{"formula": "SrFe2OSe2", "sg": "Pmmn", "case": "P substituting for Se, 1 in 8", "xc": "BEEF-vdW", "remark": "not the ground state", "ΔE_sub [eV]": 1.00}
{"formula": "AgBa2NRh", "sg": "No. 123", "case": "Mn_Ag center, site fraction 1/6", "xc": "r2SCAN meta-GGA", "ΔE_sub [eV]": 1.77}
{"formula": "CoGe4Ir", "sg": "No. 123", "case": "Pt_Ir center, site fraction 1/4", "xc": "HSE06 hybrid DFT", "ΔE_sub [eV]": -0.45}
{"formula": "Os2B3", "sg": "P63/mmc", "case": "Mo substituting for Os, 1 in 16", "xc": "HSE06 hybrid DFT", "remark": "doubtful", "ΔE_sub [eV]": -0.72}
{"formula": "D024 TiPd3", "sg": "P63/mmc", "case": "In substituting for Pd (site 2 of 2), 1 in 36", "xc": "r2SCAN meta-GGA", "ΔE_sub [eV]": 0.71}
{"formula": "Ga4IrPd3Y2", "sg": "No. 115", "case": "Al_Ga center (site 2 of 3), site fraction 1/12", "xc": "r²SCAN+SOC", "remark": "doubtful: it includes the strain energy of another functional's geometry", "ΔE_sub [eV]": -0.23}
{"formula": "1T-TiTe2", "sg": "P-3m1", "case": "Cr substituting for Ti, 1 in 9", "xc": "SevenNet-l3i5 (machine-learned potential)", "remark": "doubtful: it includes the strain energy of another functional's geometry", "ΔE_sub [eV]": 1.61}
{"formula": "fcc plutonium(II) hydride", "case": "Zr_Pu center, site fraction 1/8", "xc": "r²SCAN-L", "remark": "not the ground state; doubtful: it includes the strain energy of another functional's geometry", "ΔE_sub [eV]": -0.18}